* rearranged, initially bare monoclinic HfO₂(001) surface at an adsorbed HF coverage of 2.8 nm⁻², lateral cell area of 1.05 nm²: r2SCAN+rVV10 (remark: a rebuilt layer, which a real surface needn't reach) shift of the vacuum level from the unmodified surface (against the potential deep in the slab) -0.59 eV
* gas-phase dissociative electron attachment e⁻ + MoEtCl → MoCl + C2H5⁻: ωB97M-V//ωB97X-D3(BJ) (remark: not checked against measurements) thermochemical threshold energy at 0 K 2.71 eV
* clean AlN(112̄0) surface, reaction In(CH3)3(g) → In(CH3)2* + CH3* (dissociative adsorption; In(CH3)2 goes to the N atom and CH3 to the Al atom) at two bonded surface atoms (bare Al and bare N), 1.07 nm² slab cell: rev-vdW-DF2//r2SCAN+rVV10 (remark: r2SCAN+rVV10 missed its lab check on barriers; a lower path may exist; the saddle covers only part of the step) activation barrier (from the adsorbed state) 0.32 eV, transition-state energy (relative to the separated reactants) -1.62 eV
* amorphous SiO₂ surface model (OH coverage = 4.1 nm⁻²), band of the antisymmetric deformation of CH3 bonded to N (mixed with the antisymmetric deformation of CH3 bonded to C; 5 modes per cell) at the reacting site before the step O-H* + O-Hf(NEtMe)3* → (O)2Hf(NEtMe)2* + HNEtMe (earlier: Hf(NEtMe)4 binds at O-H and loses NEtMe as HNEtMe), lateral cell size 1.5 nm²: r2SCAN+rVV10 (remark: one small patch, and a learned potential made the glass) share of the named motion in the band 64 %
* zinc-blende indium arsenide, Rh substitutional on In (Rh_In): r2SCAN+rVV10 (remark: this charge state isn't settled) distance from the Rh atom to its nearest neighbour, As (charge +2) 2.39 Å, displacement of the Rh atom from the lattice site (charge +2) 0.08 Å, distance from the Rh atom to its nearest neighbour, As (charge 0) 2.38 Å, displacement of the Rh atom from the lattice site (charge 0) 0.16 Å
* Cu_i in amorphous Ni₅₅W₄₅, relaxed from the largest voids, site-averaged: RPBE on r2SCAN geometries (remark: not checked against measurements; a learned potential made the glass) solution energy (against bulk Cu) 0.40 eV, solution energy at the easiest hop's saddle (against bulk Cu) 2.06 eV
* unsupported (011) nanosheet comprising 8 cationic layers of orthorhombic Pca21-Hf₀.₅Zr₀.₅O₂, polar c axis, layer-by-layer Hf/Zr ordering, 1 adsorbed HCl per face per 37 Å² surface unit cell: r2SCAN+rVV10 (remark: not checked against measurements; it may have no barrier to the lower form; only metastable) mean bond length of Cl bound to 1 cation (at the polarization's negative face) 2.39 Å, mean Bader charge of Cl bound to 1 cation (at the polarization's negative face) -0.64 e, mean bond length of O bound to 2 cations (at the polarization's negative face) 2.02 Å, mean Bader charge of O bound to 2 cations (at the polarization's negative face) -1.26 e, mean bond length of O bound to 3 cations (at the polarization's negative face) 2.09 Å, mean Bader charge of O bound to 3 cations (at the polarization's negative face) -1.29 e
* [MoO(O₂)₂(H₂O)₂](aq), pentagonal bipyramidal, singlet, ligand bound by 4 O; ligand, in any protonation state: peroxide: B3LYP-D4/C-PCM with 12 explicit outer waters mean bond length from Mo to the ligand's O 1.950 Å, mean bond length from Mo to oxo 1.680 Å, mean bond length from Mo to water 2.205 Å, number of hydrogen bonds donated to the outer waters 4, number of hydrogen bonds accepted from the outer waters 3